- L12 Ni₃Si (110) contact on trigonal La₂O₃ (0001): r2SCAN+rVV10 with HSE06 band edges (remark: this method failed a lab check: a barrier's change between two metals on one substrate) n-type Schottky barrier 1.91 eV, p-type Schottky barrier 3.36 eV
- PdCoO₂ on top of Si (100): r2SCAN meta-GGA interfacial energy per unit area (γ_int) -4.73 J/m^2
- Al0.6875Ga0.3125N/In0.0625Al0.9375N on AlN(0001): HSE06 with spin–orbit coupling conduction band step from Al₀.₆₈₇₅Ga₀.₃₁₂₅N to In₀.₀₆₂₅Al₀.₉₃₇₅N 0.0913 eV, calculated bandgap of Al₀.₆₈₇₅Ga₀.₃₁₂₅N 4.80 eV, calculated bandgap of In₀.₀₆₂₅Al₀.₉₃₇₅N 4.97 eV
- NaCl-type LiI (100)/tetragonal PrSF (001) heterostructure: r2SCAN+rVV10 with HSE06 band edges (remark: 4f levels left out) valence band step from PrSF to LiI 0.699 eV, conduction band step from PrSF to LiI 3.59 eV
- film of hexagonal MnAs (101̄1) on rhombohedral NaLuS₂ (0001): r2SCAN+rVV10 shortest interfacial contact distance 2.45 Å, dipole-induced potential shift at the interface 2.52 eV
- 4H SiC (101̄0)/orthorhombic InBr (010) heterostructure: r2SCAN+rVV10 with HSE06 band edges valence band step from InBr to SiC -0.734 eV, conduction band step from InBr to SiC 1.10 eV
- C2/m Al2O3(100) on F-43m ZnTe(110): r2SCAN+rVV10 ideal work of separation (W_sep) 0.211 J/m^2, shortest interfacial contact distance 3.23 Å, dipole-induced potential shift at the interface 0.0954 eV
- Fm-3m Xe(110) on P63/mmc MgMoN2(10-12): r2SCAN+rVV10 ideal work of separation (W_sep) 0.199 J/m^2, shortest interfacial contact distance 3.53 Å, dipole-induced potential shift at the interface -0.417 eV
- film of rhombohedral Ba₂PCl (011̄2) on cubic SiC₂N₄ (111), coincidence cell 3: r2SCAN+rVV10 ideal work of separation (W_sep) 1.19 J/m^2, shortest interfacial contact distance 2.13 Å, dipole-induced potential shift at the interface -1.98 eV
- film of monoclinic CuAl (001) on rhombohedral NaYS₂ (101̄4): r2SCAN+rVV10 shortest interfacial contact distance 2.39 Å, dipole-induced potential shift at the interface 1.23 eV
- film of cubic TiPtSn (100) on kesterite-type Cu₂ZnGeTe₄ (001): r2SCAN+rVV10 ideal work of separation (W_sep) 1.94 J/m^2, shortest interfacial contact distance 2.55 Å, dipole-induced potential shift at the interface -0.375 eV
- Pnma SrSnO3(010) on Fd-3m Ge(100): r2SCAN+rVV10 ideal work of separation (W_sep) 1.48 J/m^2, shortest interfacial contact distance 1.84 Å, dipole-induced potential shift at the interface -0.537 eV